DFT results

Crystal; Space group; Case; Method; Result; observed
AlGaHg2O4; P2/m, no. 10; 7.5 GPa; PBE; mean atomic volume 12 A^3/atom; -
Pb6SSe2Te3; C2/m, no. 12; +1.2% (001) biaxial strain; PET-OMAD-S (machine-learned potential); "strain energy 1.224 meV per atom; avg. in-plane stress (+ = tension) 0.557 GPa"; -
WSiC2; P63mc; +1.5% biaxial strain in the (0001) plane; PBE; mean atomic volume 12 A^3/atom; -
GeSiSn2; Pm, no. 6; -1% axial strain in the [001] direction; PBEsol; "strain energy 0.925 meV per atom; axial stress under uniaxial loading (tensile positive) -1.066 GPa"; -
HfCl4 (hafnium tetrachloride); P2/c, no. 13; +6.75% shear, axes [010] and [001]; LDA; calculated smallest direct gap 3.604 eV; -
AsBPTl; R3m, no. 160; -; PBEsol; "DOS at the Fermi level 0.162 states/eV per atom; Fermi-surface average of vF 5.916 10⁵ m/s"; -
Mg2O5Zn3; Imm2, no. 44; -; SevenNet-0 (machine-learned potential); mean atomic volume 12 A^3/atom; -
Ir2Pd; I4/mmm, no. 139; +0.8% (001) biaxial strain; LDA; "N(E) within ~0.2 eV of EF 1.256 states/eV per atom; Fermi-surface average of vF 4.190 10⁵ m/s"; -
AsGa4P3; P-4m2, no. 115; -; GFN1-xTB (tight binding); minimum optical phonon frequency ω_min at the Γ point (imaginary modes negative) 65.72 cm⁻¹; -
cubic perovskite rubidium magnesium fluoride; -; -; PBE; static dielectric constant 6; -
hcp Ru; P63/mmc; -1% biaxial strain in the (0001) plane; PBE; "N(E) within ~0.2 eV of EF 0.762 states/eV per atom; Fermi-surface average of vF 7.164 10⁵ m/s"; -
Hg2SSe; Cm, no. 8; -; SevenNet-0 (machine-learned potential); enthalpy of formation -0.2 eV atom⁻¹; -
Co4NiPd3; Amm2, no. 38; -2% (001) biaxial strain; PBEsol; "maximum first-shell bond length around palladium 2.835 Å; out-of-plane strain ε⊥ for the (001) orientation 2.030 %"; -
BaPd2Sb2; P4/mmm, no. 123; -; r2SCAN; enthalpy of formation -0.8 eV atom⁻¹; -
In3CuSn2; Immm; on the lattice of Ag3CuSn2; PBEsol; N(E) within ~0.2 eV of EF 0.378 states/eV per atom; -
altaite (lead telluride); -; -; LDA; "Hill-averaged Poisson ratio 0.236; speed of sound (longitudinal, polycrystalline) 3.233 km s⁻¹; isotropic aggregate VS 1.901 km s⁻¹; Debye temperature from elastic constants 197.4 K"; Poisson's ratio 0.26, longitudinal speed of sound 2900 m/s (NaCl type), transverse speed of sound 1559 m/s, Debye temperature 125 K (cubic, single crystal)